DFT results

crystal	system	functional	remark	ΔE_ads for the molecularly adsorbed state (negative = stable) [eV]
amorphous SiO2 with 4.1×10¹⁴ OH/cm²	(cyclopentadienyl)tris(dimethylamido)hafnium adsorbed on a full inhibitor layer of trimethoxy(propyl)silane (bound by Si(nPr)(OMe)3 + H* → SiC5H13O2* + CH4O; 2.8 per nm²), less one molecule per cell,, 1.45 nm² cell	ωB97M-V//r2SCAN+rVV10	not checked against measurements; one patch of a glass that a learned potential made; the adsorbed precursor has a lower state, perhaps behind a barrier; the slab has a lower form	-1.05